With harmonic transition-state theory on r2SCAN+rVV10//rev-vdW-DF2, we obtain for *HI → *H + *I on Mo(110), I precoverage 6.2 atoms/nm² (simulation cell of 1.12 nm² in the surface plane) (remark: the same calculation in rev-vdW-DF2 missed its lab check on clean surfaces' barriers) a decadic logarithm of the forward rate coefficient in s⁻¹ at 200 °C of 12.1, a decadic logarithm of the forward rate coefficient in s⁻¹ at 300 °C of 12.3, a decadic logarithm of the forward rate coefficient in s⁻¹ at 400 °C of 12.5 and a lg(k_rev/s⁻¹) at 300 °C, site-normalised, unit coverages of -7.1.
With LAK on r2SCAN geometries, we obtain for an H atom (neighbours In at 1.90 Å (which has 5 O), Zn at 1.92 Å (4 O); nearest O at 2.67 and 2.79 Å) at interstitial H (charge -1; as H on metal; nearest metals In at 1.9 Å, Zn at 1.9 Å, Zn at 2.5 Å, In at 3.2 Å and In at 3.3 Å) in amorphous InGaZnO₄ quenched at 3 K/ps (remark: such values missed their lab check, which had only other elements; a learned potential made the glass; usually not the lowest form at this charge; includes a lasting rearrangement of the glass) a nuclear quadrupole coupling constant C_Q of ²H of 0.047 MHz and a η_Q of 0.25.